Calculated properties

Sr2CuIn3 (Fmmm, No. 69) / r2SCAN meta-GGA / n(Cu 3d) per atom summed over filled states: 9.8 / mean energy of the filled copper 3d states measured from the Fermi level: -2.55 eV / n(In 5s) per atom summed over filled states: 1.4 / mean energy of the filled indium 5s states measured from the Fermi level: -5.44 eV / n(In 5p) per atom summed over filled states: 2.6 / mean energy of the filled indium 5p states measured from the Fermi level: -1.78 eV
La4RhPd (P4/mcc) / r2SCAN meta-GGA / n(Pd 4d) per atom summed over filled states: 9.2 / mean energy of the filled palladium 4d states measured from the Fermi level: -3.34 eV
Ca2Mg2Zn (R-3m, No. 166) / r2SCAN meta-GGA / n(Zn 3d) per atom summed over filled states: 10 / mean energy of the filled zinc 3d states measured from the Fermi level: -7.36 eV
BaAlSiH (P3m1) / r2SCAN meta-GGA / n(H 1s) per atom summed over filled states: 1.3 / centre of gravity of the occupied H 1s states with respect to the top of the valence band: -4.23 eV
Rb2HgHCl5 (Cmc21, No. 36) / r²SCAN+rVV10 / n(Cl 3p) per atom summed over filled states: 5.6 / centre of gravity of the occupied Cl 3p states with respect to the top of the valence band: -1.33 eV
PdPtSbO6 (C2/c, No. 15) / r2SCAN meta-GGA / n(Pd 4d) per atom summed over filled states: 8.2 / centre of gravity of the occupied Pd 4d states with respect to the top of the valence band: -3.12 eV / n(Pt 5d) per atom summed over filled states: 7.6 / centre of gravity of the occupied Pt 5d states with respect to the top of the valence band: -4.21 eV / n(Sb 5s) per atom summed over filled states: 0.7 / centre of gravity of the occupied Sb 5s states with respect to the top of the valence band: -8.71 eV
Ca3Ag4Ga2 (C2/m, No. 12) / r2SCAN meta-GGA / n(Ag 4d) per atom summed over filled states: 9.8 / mean energy of the filled silver 4d states measured from the Fermi level: -5.07 eV / n(Ga 4s) per atom summed over filled states: 1.6 / mean energy of the filled gallium 4s states measured from the Fermi level: -6.10 eV / n(Ga 4p) per atom summed over filled states: 3.0 / mean energy of the filled gallium 4p states measured from the Fermi level: -1.98 eV
Nb4MoSi3 (I4/mcm, No. 140) / r2SCAN meta-GGA / n(Nb 4d) per atom summed over filled states: 4.4 / mean energy of the filled niobium 4d states measured from the Fermi level: -2.52 eV / n(Mo 4d) per atom summed over filled states: 5.3 / mean energy of the filled molybdenum 4d states measured from the Fermi level: -2.87 eV / n(Si 3p) per atom summed over filled states: 2.8 / mean energy of the filled silicon 3p states measured from the Fermi level: -3.77 eV